Compound	System	Theory	Remark	Result
pristine aluminum (111) substrate	Ta atom (in Cl4Ta; bonded to 4 Cl, and to 4 Al of the surface) of the adsorbed product of the step TaCl5 → TaCl4* + Cl*, θ = 0.91 nm⁻²	r2SCAN+rVV10	the product may have lower forms	shortest Ta–Cl bond length 2.34 Å; Ta-Cl bond length (max) 2.49 Å; shortest Ta(adsorbate)–Al(surface) bond length 2.72 Å; length of the longest bond from tantalum to surface aluminum 3.07 Å; perpendicular height above the outermost heavy atom of the adsorbate-free substrate 2.2 Å
pristine platinum (111) substrate	Ta atom (in Cl4Ta; bonded to 4 Cl, and to 3 Pt of the surface) of the adsorbed product of the step TaCl5 → TaCl4* + Cl*, θ = 0.94 nm⁻²	r2SCAN+rVV10	the program warned about the relaxation's electronic state; the product may have lower forms	shortest Ta–Cl bond length 2.31 Å; Ta-Cl bond length (max) 2.54 Å; shortest Ta(adsorbate)–Pt(surface) bond length 2.59 Å; length of the longest bond from tantalum to surface platinum 2.91 Å; perpendicular height above the outermost heavy atom of the adsorbate-free substrate 2.3 Å